Calculated properties

| formula | system | functional | remark | quadrupole coupling C_Q of ¹⁷O [MHz] | field-gradient asymmetry η |
|---|---|---|---|---|---|
| InGaZnO4 (amorphous) | O atom (bonded to 1 In, 1 Ga and 2 Zn; 2.91 Å from the defect) at an O vacancy holding two H (charge 0; as two H on metals; the missing O was bonded to 3 In and 1 Zn; nearest metals In at 1.8 Å, Zn at 2.0 Å, In at 2.2 Å, In at 2.6 Å and Ga at 3.5 Å) | r²SCAN | such values missed their lab check; a learned potential made the glass; includes a lasting rearrangement of the glass | 3.64 | 0.40 |